First-principles data

Compound, Symmetry, System, Functional, Remark, Result, experimental value
(11-20)-oriented ordered Ga0.5Al0.5Bi surface, "P3m1, No. 156", 4.5 Å film, r2SCAN, -, electron affinity 3.55 eV, -
HfNbCN, "R3m, No. 160", "substitutional Cl impurity at the C site, 1 in 7", r2SCAN+SOC, -, density of electronic states g(E) within roughly 0.4 eV on either side of the Fermi level 0.364 states/eV per atom, -
(1 0 0)-oriented SrCu2O3 surface, "Cmmm, No. 65", 3.9 Å film, r2SCAN, doubtful: it includes the strain energy of another functional's geometry, specific surface energy 1.04 J/m2, -
Ti2Mo2C3, R3m, "neutral Ti vacancy (site 2 of 2), 28-atom cell", PBEsol, -, density of electronic states g(E) within roughly 0.4 eV on either side of the Fermi level 0.486 states/eV per atom, -
GaSb, "P3m1, No. 156", "neutral Ga vacancy, 36-atom cell, Sb-rich", PBE, doubtful: it includes the strain energy of another functional's geometry, formation energy E_f 1.16 eV, -
CSi5, "C2/m, No. 12", -, LDA, -, density of electronic states g(E) within roughly 0.4 eV on either side of the Fermi level 0.142 states/eV per atom, -
ordered Hf0.8Ti0.2S2, "P-1, No. 2", "neutral S vacancy (site 2 of 5), 30-atom cell, from the pure elements", optB88-vdW, doubtful: it includes the strain energy of another functional's geometry, formation energy E_f 3.91 eV, -
NbWS4, "P-6m2, No. 187", "neutral W vacancy, 24-atom cell, from the pure elements", PBE+D3(BJ), -, formation energy E_f 6.32 eV, -
(0 1 0)-oriented SnS surface, "Pnma, No. 62", 4.0 Å film, LDA, -, electron affinity 4.22 eV, "SnS (Pnma): electron affinity = 3.65 eV (single crystal, 300 K, XPS and IPES)"
InAl2Sb3, P1, "Sn substituting for Al (site 2 of 4), 1 in 8", PBE+D3(BJ), doubtful: it includes the strain energy of another functional's geometry, substitution energy 0.75 eV, -
Hf2TiSnO8, "P2, No. 3", -, PBE, -, E_f -2.90 eV per atom, -
(0 0 1)-oriented theta-Al2O3 surface, -, 22.0 Å film, PBE, -, theoretical minimum direct band gap 2.832 eV, "bulk Al2O3 (α, R-3c): band gap = 8.8 eV (direct)"